With HSE06-D3(BJ)//r2SCAN+rVV10, we obtain for the reaction O-SiH(NMe2)2* + OH → O-Si(NMe2)2(OH)* + H (ligand's substitution by a radical; following O-H* + SiH(NMe2)3 → O-SiH(NMe2)2* + HNMe2; the grafted Si is bonded to one O of the surface) on hydroxylated (101) surface of α-cristobalite SiO2, 4.9 OH nm⁻², all single silanols (1.63 nm² supercell) (remark: not checked against measurements; a higher saddle may lie on the way; depends on whether the radical takes a hydrogen bond; the surface has already gained unpaired spins) a transition-state energy relative to the adsorbed state of -0.03 eV.

With HSE06-D3(BJ)//r2SCAN+rVV10, we obtain for the reaction N-H* + HfCl4 → N-HfCl3* + HCl (first ligand exchange) on Si(100)-(2×1), with one NH2 and one H on each dimer, and every NH2 on the same side of the row (1.18 nm² cell) (remark: r2SCAN+rVV10 missed its lab check on barriers; a higher saddle may lie on the way) a transition-state energy relative to the adsorbed state of 1.13 eV, a TS energy vs. separated reactants of -0.86 eV, a ΔE‡_rev (referenced to an intermediate) of 0.54 eV and an overall energy barrier including desorption (largest rise from any state to a later one) of 2.27 eV.